Simulation summary

* Pt2Si (I4/mmm), +1% biaxial strain in the (001) plane, other dimensions held: PET-OMAD-S (machine-learned potential) lowest optical phonon frequency at Γ (imaginary shown as negative) 151.6 cm^-1
* SnGeO4 (Cmmm), biaxial ε_∥ = -0.5%, (001) plane: PET-MAD-S 1.6 (machine-learned potential) lowest optical phonon frequency at Γ (imaginary shown as negative) 134.2 cm^-1